Computed values

| Compound | Symmetry | Theory | V/N [Å³ per atom] |
|---|---|---|---|
| HfTa2N | P4/nmm | PBEsol | 15 |
| SnTiPtSe6 | P312 | rev-vdW-DF2 | 24 |
| ordered In0.5Ga0.5AlS2Se | Cm | MACE-MPA-0+D3(BJ) (machine-learned potential) | 22 |
| Tl2MnSnBr6 | R-3 | PBEsol | 32 |